ScCo7Ga16 (P1)
functional: DFT-r2SCAN
remark: the magnetic order is undecided
maximum local moment m_max: 0.11 Bohr magnetons
net magnetization: 0.01 T
modulus of the electron spin polarization P(E_F): 1 %
FM stabilisation energy against the most favourable competing order: 0.0 meV per magnetic atom

Bi3Ge3O11 (No. 201)
functional: DFT-r2SCAN
remark: the magnetic order is undecided
maximum local moment m_max: 0.06 Bohr magnetons
net magnetization: 0.03 T
modulus of the electron spin polarization P(E_F): 46 %